Computed values

## wurtzite GaN (space group P63mc), Li on Ga's site next to S on N's site, charge +1, spin 1, about Cs symmetry, nucleus: Li with 3 N at 1.88 to 2.13 Å, 1 S at 2.29 Å and 1 Ga at 2.69 Å, part of the defect, 2.12 Å from the atom with the most spin
r2SCAN on HSE06 geometries results
CQ(⁷Li): 0.28 MHz
site spin magnetisation (Voronoi-cell integration): 0.053 electrons